First-principles data

r2SCAN-L predicts that FeBe3 (P4/mmm) (-0.8% uniaxial strain along [110]) (remark: not the ground state; doubtful: it relaxed to a cell whose proportions differ from the given one's by over 8%) has a net spin moment of 0.0 μB per atom.